First-principles data

monoclinic InGaZnO4 [P2/m, no. 10], Zn_{Ga} center, Ga and Zn ordered in rows, charge +1, spin 1, about Cs symmetry, nucleus: In with 6 O at 2.16 to 2.23 Å, 4.68 Å from the atom with the most spin; HSE (remark: the isotropic part lacks core polarization); ¹¹⁵In HFC tensor principal value closest to zero -10.3 MHz; A(¹¹⁵In) principal value (second largest in magnitude) -10.8 MHz; A(¹¹⁵In) principal value (largest in magnitude) -11.1 MHz
bixbyite In2O3, (F_{i} + Ge_{In}) complex, charge +1, spin 1/2, on the In site with 6 O at a mean 2.18 Å, about C1 symmetry, nucleus: In with 6 O at 2.12 to 2.28 Å, 3.55 Å from the atom with the most spin; HSE (remark: a lower, rearranged state exists; the isotropic part lacks core polarization); ¹¹⁵In HFC tensor principal value closest to zero -13.3 MHz; A(¹¹⁵In) principal value (second largest in magnitude) -14.3 MHz; A(¹¹⁵In) principal value (largest in magnitude) -15.6 MHz